Simulation summary

r2SCAN meta-GGA gives the Mg_Mo-C_i pair in Mo [Im-3m, cubic] (108-site supercell, pair separation 2.24 Å, 4 common host neighbors, C coordinated by 5 Mo) a shortest C-Mo interatomic distance of 1.94 angstrom.